| crystal | case | functional | remark | result |
|---|---|---|---|---|
| amorphous GeS2 | one CO2 molecule, at one cell's lowest site, centred 3.4 Å from the nearest atom of the undisturbed glass, closest contact O to S 3.19 Å, at rest | r2SCAN+rVV10 | a learned potential made the glass | net Bader charge on the molecule -0.04 e; bond length (maximum over the molecule's bonds) 1.171 Å; Δr_max of the host atoms 0.04 Å; glass strain energy 0.00 eV |
| GeSe2 (amorphous) | one HCl molecule, at the top of the barrier in one periodic cell's bottleneck, closest contact 2.20 Å between H of the gas and Se of the glass, opening centred 1.69 Å from the nearest atom of the undisturbed structure | r2SCAN+rVV10 | a learned potential made the glass; the gas only turns or shifts at the saddle; the barrier is only a lower bound for its path; a lower path may be missing; the top is approximate, as no saddle converged | net Bader charge on the molecule -0.07 e; bond distance within the molecule 1.325 Å; Δr_max of the host atoms 1.69 Å; glass strain energy 0.87 eV; residual strain energy after gas removal 0.37 eV |
| WO3 (amorphous) | one N2 molecule, at the top of the barrier in one periodic cell's bottleneck, closest contact 3.15 Å between N of the gas and O of the glass, opening centred 3.27 Å from the nearest atom of the undisturbed structure | r2SCAN+rVV10 | a learned potential made the glass; its cells are open ones, with large voids; the gas only turns or shifts at the saddle; a lower path may be missing; the top is approximate, as no saddle converged | net Bader charge on the molecule 0.00 e; bond distance within the molecule 1.112 Å; Δr_max of the host atoms 0.02 Å; glass strain energy 0.00 eV |
| silicon-rich hydrogenated amorphous silicon nitride (SiN:H) with 13% H (modelled as Si52N56H16) | one NH3 molecule, at one cell's lowest site, centred 1.14 Å from the nearest atom of the undisturbed glass, closest contact H to N 1.72 Å, at rest | r2SCAN+rVV10 | the glass is a bond-switching model; bonds of the glass change; for the intact gas, which may also react with the glass | net Bader charge on the molecule -0.07 e; bond length (maximum over the molecule's bonds) 1.077 Å; Δr_max of the host atoms 1.38 Å; glass strain energy 3.41 eV; residual strain energy after gas removal 0.76 eV |
| borosilicate glass with an atomic ratio B:Si = 4:15 (modeled as Si30B8O72) | one CO2 molecule, at one cell's bottleneck, in a ring of 6 Si, 1 B and 7 O atoms, centred 1.88 Å from the nearest atom of the undisturbed glass, closest contact C to O 2.43 Å, at the transition state | r2SCAN+rVV10 | the glass is a bond-switching model | net Bader charge on the molecule -0.04 e; bond length (maximum over the molecule's bonds) 1.169 Å; Δr_max of the host atoms 0.58 Å; glass strain energy 0.59 eV |
| TiSi2O6 (amorphous) | one H2O molecule, energetically preferred site in one glass model, centered 2.28 Å from the nearest atom of the unperturbed network, closest approach H–O at 1.63 Å, guest at rest | r2SCAN+rVV10 | a learned potential made the glass; bonds of the glass change | net Bader charge on the molecule 0.05 e; bond length (maximum over the molecule's bonds) 0.996 Å; Δr_max of the host atoms 0.33 Å; glass strain energy 0.46 eV |
| MgAl2O4 (amorphous) | one N2 molecule, energetically preferred site in one glass model, centered 2.42 Å from the nearest atom of the unperturbed network, closest approach N–Al at 1.97 Å, guest at rest | r2SCAN+rVV10 | a learned potential made the glass; the gas is partly an ion, which semilocal DFT favours | net Bader charge on the molecule -0.32 e; bond distance within the molecule 1.112 Å; Δr_max of the host atoms 0.26 Å; glass strain energy 0.50 eV |
| As2Se3 (amorphous) | one CO molecule, at the top of the barrier in one periodic cell's bottleneck, closest contact 2.77 Å between C of the gas and As of the glass, opening centred 2.24 Å from the nearest atom of the undisturbed structure | r2SCAN+rVV10 | a learned potential made the glass; one of the path's saddles is unconfirmed, so the barrier may be too low; a lower path may be missing | net Bader charge on the molecule -0.11 e; bond distance within the molecule 1.144 Å; Δr_max of the host atoms 0.92 Å; glass strain energy 0.68 eV |